DFT results

| Compound | Symmetry | Case | Theory | Remark | Result |
|---|---|---|---|---|---|
| hafnium oxide | Pca21 | Si_Hf-V_O complex, in its lowest form at each charge | HSE06 | the supercell may bias an open shell's anisotropy; not checked against measurements | ΔEf (q = +1, EF = E_VBM) at a hydrostatic volume change ΔV/V0 = -1.5% -212 meV; ΔE_form (-2% biaxial strain, (001) plane, q = +1, EF at VBM) -272 meV; formation energy relative to the unstrained crystal at -1% strain under [100] uniaxial stress, charge +1, Fermi energy at the valence band edge 25 meV; formation energy relative to the unstrained crystal at +1% strain under [100] uniaxial stress, charge +1, Fermi energy at the valence band edge -51 meV |
| silicon-I | - | Rh_i, in its lowest form at each charge | HSE06 | - | formation energy change ΔE_form of the defect in charge state 0 for a -1.5% hydrostatic change in cell volume 38 meV; formation energy change ΔE_form of the defect in charge state 0 for a +1.5% hydrostatic change in cell volume -36 meV; formation energy relative to the unstrained crystal at -2% biaxial strain in the (001) plane, most stable orientation, defect charge 0 -33 meV; formation energy relative to the unstrained crystal at +2% biaxial strain in the (001) plane, most stable orientation, defect charge 0 -120 meV; strain-induced shift in formation energy for the lowest-energy defect orientation, uniaxial stress along [110], -1% strain, q = 0 -17 meV; strain-induced shift in formation energy for the lowest-energy defect orientation, uniaxial stress along [110], +1% strain, q = 0 -26 meV |
| 4H-silicon carbide | - | O_i, in its lowest form at each charge | HSE06 | not checked against measurements | formation energy change ΔE_form of the defect in charge state 0 for a -1.5% hydrostatic change in cell volume 217 meV; formation energy change ΔE_form of the defect in charge state 0 for a +1.5% hydrostatic change in cell volume -211 meV; ΔE_form (-2% biaxial strain, (001) plane, q = 0) 82 meV; ΔE_form (+2% biaxial strain, (001) plane, q = 0) -105 meV; strain-induced shift in formation energy for the lowest-energy defect orientation, uniaxial stress along [100], -1% strain, q = 0 -13 meV; strain-induced shift in formation energy for the lowest-energy defect orientation, uniaxial stress along [100], +1% strain, q = 0 -36 meV |